Calculated properties

TPSS gives FrK2Ag2AuBi2 in C2/m (remark: doubtful: it includes the strain energy of another functional's geometry) an E_form of -0.3 eV atom⁻¹.
HSE predicts that a neutral P-on-Rh antisite (4-fold site) in LaRh2P2 in I4/mmm (30-atom cell) has a near-Fermi-level density of states (DOS, window half-width ≈ 0.4 eV) of 0.285 states/eV per atom.
BEEF-vdW gives a neutral Zn-on-Au antisite (site 2 of 3) in Ba2Au4ZnGe3 in P-4m2 (30-atom cell, from the pure elements) (remark: doubtful: it includes the strain energy of another functional's geometry) a defect formation enthalpy ΔHf of 0.1 eV.
DFT-LDA predicts that a neutral P-on-As antisite in Al3PAsSb in C222 (72-atom cell) has a calculated largest Eg near the Fermi energy of 0.908 eV and a calculated energy gap between occupied and unoccupied states of 0.908 eV.
HSE06+D3(BJ) predicts that ordered Hf0.25Zr0.75S2 in Cm has a calculated band-gap energy of 1.8 eV.
HSE gives neutral interstitial Sb in Ba4SbSe2Br in I4/mmm (32-atom host supercell) a calculated largest Eg near the Fermi energy of 0.413 eV and a calculated energy gap between occupied and unoccupied states of 0.000 eV.
HSE06+D3(BJ) predicts that neutral O at an interstitial site in chromium disulfide (CrS2) in R3m (48-atom host supercell, S-rich regime) (remark: doubtful: it includes the strain energy of another functional's geometry) has a defect formation enthalpy ΔHf of -0.6 eV.
GGA-PBEsol gives a neutral Sr vacancy (15-fold site) in Sr3Zn3Al in P-1 (28-atom cell) a near-Fermi-level density of states (DOS, window half-width ≈ 0.4 eV) of 0.687 states/eV per atom.
r²SCAN gives a Ni atom occupying an Al lattice site in delafossite silver aluminum oxide in R-3m (Ni doping level: 14.3%) a lattice parameter a of 2.886 Å, a unit cell dimension c of 18.36 Å, an average bond length at the dopant site (6 nearest neighbors) of 1.972 Å and a ΔV_atom/V_atom of 0.402 %.
MACE-MPA-0 (machine-learned potential) predicts that a Pb atom occupying a Cd lattice site in B2 YbCd (1 out of 16) has an energy of substitution of -0.5 eV.
SOGGA11 gives Nb2ZrCr in Cmmm a near-Fermi-level density of states (DOS, window half-width ≈ 0.4 eV) of 1.180 states/eV per atom.
r²SCAN gives a (100) slab of Mn2Pd6Ag in C2/m (slab thickness = 8.2 Å) (remark: not the ground state) a mean NN distance of 2.659 Å, a film thickness t from the outermost nuclear positions of 6.723 Å and a minimum distance between any two atoms of 2.624 Å.